Task: estimate the PBE0-D3(BJ)//ωB97X-D3(BJ) result for gaseous Nb(NtBu)H (name: (tert-butylimido)hydridoniobium) (remark: not checked against measurements).
Answer: first vertical ionization energy 6.66 eV, adiabatic IE 6.57 eV and E(neutral) − E(anion) with both at the neutral equilibrium geometry 0.59 eV

Task: estimate the ωB97M-V//r2SCAN+rVV10 result for the reaction Si-H* + AlEt3 → Si-AlEt2* + C2H6 (ligand exchange on a hydrogen-ended surface) on Si(100) (2×1) surface with two H per dimer, one on each dimer atom (1.18 nm² supercell) (remark: not checked against measurements).
Answer: adsorption energy of the reactant before it reacts (negative values mean binding) -0.78 eV, ΔE_rxn from the separated reactants to the separated products -0.89 eV, product-complex energy relative to the separated reactants (products adsorbed, not yet desorbed) -1.21 eV and E_des (product) 0.33 eV